{"formula": "atomic Cl adsorbed on Si-terminated PtSi(011) (axes b < a < c) precovered with 10.1 Pt per nm²", "case": "1.58 nm² cell", "xc": "rev-vdW-DF2", "remark": "this method missed its lab check on clean surfaces; the surface itself rearranges; an adsorbed state may be short-lived", "adsorption energy (negative if bound) [eV]": -3.32, "change in adsorption energy from the clean surface (positive if weaker) [eV]": 0.50}
{"formula": "BCl3 adsorbed on bare Re(0001)", "case": "coverage 0.95 per nm², intact", "xc": "vdW-DF2", "remark": "the same calculation in r2SCAN+rVV10 missed its lab check; at best metastable, as a reacted form is lower in r2SCAN+rVV10", "adsorption energy (negative if bound) [eV]": -0.67}
{"formula": "C2H6-adsorbed hydroxylated bixbyite In2O3 (111) surface, 3.4 bridging OH groups/nm²", "case": "molecular adsorption, coverage 0.56 nm⁻²", "xc": "HSE06-D3//r2SCAN+rVV10", "remark": "not checked against measurements", "adsorption energy (negative if bound) [eV]": -0.41}
{"formula": "adsorbed SiH(CH3)3 on Mo(110) (cyclopentadienyl precoverage 2.3 nm⁻²)", "case": "A = 1.75 nm²", "xc": "RPBE//rev-vdW-DF2", "remark": "the same calculation in rev-vdW-DF2 missed its lab check on clean surfaces; an adsorbed state may be short-lived", "adsorption energy (negative if bound) [eV]": 0.58}
{"formula": "CH3 adsorbate on gamma-TiAl(110) (Al termination) precovered with I at 7.3 nm⁻²", "case": "A = 1.37 nm²", "xc": "r2SCAN+rVV10//rev-vdW-DF2", "remark": "the same calculation in rev-vdW-DF2 missed its lab check on clean surfaces; the surface itself rearranges; the layer rearranges into a lower form than its reference; the layer has a lower arrangement that the search missed; the search may have missed a lower arrangement of the layer; may include a further rebuilding of the surface; the slab's lower magnetic state isn't used", "adsorption energy (negative if bound) [eV]": -1.27}
{"formula": "AlH2Cl adsorbate on D0₂₃-type ZrAl3(110), Al termination", "xc": "optB88-vdW//rev-vdW-DF2", "remark": "the same calculation in rev-vdW-DF2 missed its lab check", "adsorption energy (negative if bound) [eV]": -2.09, "formation energy (against Al(s), HCl(g) and H2(g)) [eV]": -2.48}
{"formula": "ZnEt2 adsorbed on GaN(10-10), with one F on each top Ga and one H on each top N", "case": "molecular adsorption, coverage 1.01 nm⁻²", "xc": "RPBE-D3//r2SCAN+rVV10", "remark": "not checked against measurements", "adsorption energy (negative if bound) [eV]": -0.68}
{"formula": "atomic I adsorbed on Ru/Si-terminated CsCl-type RuSi(110) precovered with 14.4 Si per nm²", "case": "0.97 nm² cell", "xc": "r2SCAN+rVV10//rev-vdW-DF2", "remark": "the same calculation in rev-vdW-DF2 missed its lab check on clean surfaces; the surface itself rearranges", "adsorption energy (negative if bound) [eV]": -2.38, "change in adsorption energy from the clean surface (positive if weaker) [eV]": 0.40}
{"formula": "SiH3Cl adsorbed at the bare (-111) face of monoclinic HfO2", "case": "molecular adsorption, coverage 0.76 nm⁻²", "xc": "ωB97M-V//r2SCAN+rVV10", "remark": "not checked against measurements; partly dissociated, with a bond stretched by over 18%; at best metastable, as a reacted form is lower in r2SCAN+rVV10", "adsorption energy (negative if bound) [eV]": -1.74}
{"formula": "HI adsorbed on Ir(111) precovered with 2.9 PF3 per nm²", "case": "1.03 nm² cell", "xc": "RPBE//rev-vdW-DF2", "remark": "the same calculation in rev-vdW-DF2 missed its lab check on clean surfaces", "adsorption energy (negative if bound) [eV]": -0.12}
{"formula": "NiCl2(ads) on (Al,Ni)-terminated NiAl(110) with C2H5(ads) already present at 5.3 nm⁻²", "case": "A = 0.94 nm²", "xc": "r2SCAN+rVV10//rev-vdW-DF2", "remark": "the same calculation in rev-vdW-DF2 missed its lab check on clean surfaces; the layer rearranges into a lower form than its reference", "adsorption energy (negative if bound) [eV]": -2.87, "change in adsorption energy from the clean surface (positive if weaker) [eV]": -0.11}
{"formula": "MoCl5 adsorption on hydroxylated hexagonal La2O3(0001), OH coverage 10.0 nm⁻²", "case": "molecular adsorption, coverage 0.83 nm⁻²", "xc": "rev-vdW-DF2//r2SCAN+rVV10", "remark": "not checked against measurements; one of several forms of this termination; the surface is metastable, as it has a lower form; a bond of the surface opens", "adsorption energy (negative if bound) [eV]": -3.99}